Calculated properties

Within r²SCAN+rVV10, ISTm (space group Pmmn) is found to have an electron effective mass of 0.81 m_e.
Al3CoPd2 (space group P4/mmm) was studied in r2SCAN meta-GGA, where its nearest neighbours (Co–Al) equals 2.50 Å and its nearest neighbours (Pd–Al) equals 2.61 Å.
Within r²SCAN+rVV10, H4N2TeZn (space group P21) is found to have an electron effective mass of 0.48 m_e.
Within r2SCAN meta-GGA, Zr2GeSi (space group P21/m) is found to have an elastic constant (C11) of 290 GPa, an elastic constant (C12) of 73.0 GPa, an elastic constant (C13) of 76.9 GPa, an elastic constant (C22) of 234 GPa, an elastic constant (C23) of 108 GPa and an elastic constant (C33) of 225 GPa.
MnNi4Y (space group F-43m) was studied in r2SCAN meta-GGA, where its magnetisation equals 0.80 T and its spin polarisation at Fermi level equals -73 %.
Within r2SCAN meta-GGA, BMgPd3 (space group C2) is found to have a mean Bader basin volume (Mg) of 5.7 Å³, a mean Bader basin volume (Pd) of 18.7 Å³ and a mean Bader basin volume (B) of 7.5 Å³.
Within r2SCAN meta-GGA, BaCuIrNi (space group R3m) is found to have an absorption of a small sphere in water (400 to 700 nm) of 13 μm²/μm³ and an absorption of a small sphere in water (700 to 1350 nm) of 4.8 μm²/μm³.
Within r2SCAN meta-GGA, BaNi3Si2 (space group C2/m) is found to have a plasma frequency of 3.00 eV, a rms Fermi velocity of 3.09 ×10⁵ m/s, a resistivity times mean free path of 18.5 ×10⁻¹⁶ Ω m², a lowest plasma frequency of 1.94 eV, a highest plasma frequency of 3.80 eV and a resistivity times mean free path along best axis of 13.0 ×10⁻¹⁶ Ω m².
Mn3Ta2Ti3 (space group Immm) was studied in r2SCAN meta-GGA, where its mean Bader basin volume (Ti) equals 11.3 Å³, its mean Bader basin volume (Ta) equals 18.6 Å³ and its mean Bader basin volume (Mn) equals 17.5 Å³.
Within r2SCAN meta-GGA, Ca6Cu2Sn7 (space group C2/m) is found to have a plasma frequency of 3.52 eV, a rms Fermi velocity of 6.89 ×10⁵ m/s, a resistivity times mean free path of 30.0 ×10⁻¹⁶ Ω m², a lowest plasma frequency of 0.90 eV, a highest plasma frequency of 4.49 eV and a resistivity times mean free path along best axis of 17.0 ×10⁻¹⁶ Ω m².
H3O16P4V2 (space group P1) was studied in r²SCAN+U, where its effective density of valence states at 300 K equals 4.2e+20 per cm³, its distance to the next valence band of its spin equals 0.63 eV and its distance to the valence top of the other spin equals 0.72 eV.
Within r2SCAN meta-GGA, Mg3Rh2 (space group P4/mbm) is found to have a nearest neighbours (Mg–Rh) of 2.63 Å.